First-principles data

Calculations on the reaction As-As + H2O → As-OH + H-As of one molecule with one As-As bond in As₂Se₃ in the amorphous state (at one 2.57 Å bond picked as typical, with the attacked As bonded to 2 Se and 1 As, and the leaving As to 2 Se and 1 As at angles of 96° and 97° to the bond, in the product) with r2SCAN+rVV10 (remark: a learned potential made the glass) yield an internuclear distance r(As–As), attacked atom to leaving atom of 4.77 angstrom, a distance between the attacked As and the O of the molecule of 1.79 angstrom, an O–H distance (O from the molecule, H the transferred atom) of 2.26 angstrom and an As(leaving)–H(transferred) distance of 1.54 angstrom.